Simulation summary

Ni₃CoSi₈ (No. 123), iron-on-nickel substitution (FeNi) (site 2 of 2), 1 in 12; DFT-LDA; substitution energy: -0.9 eV
InTe (No. 194), arsenic-on-tellurium substitution (AsTe), 1 in 16; r²SCAN+D3(BJ) (remark: doubtful); substitution energy: 1.0 eV